Simulation summary

Crystal  Space group  Case  Theory  Remark  Formation energy E_f [eV]
ZnHg₂SeTe₂  No. 156  neutral Se-on-Hg antisite (next to 4 Te), 24-atom host supercell, chemical potentials taken from the elemental phases  HSE06  doubtful: it includes the strain energy of another functional's geometry  2.21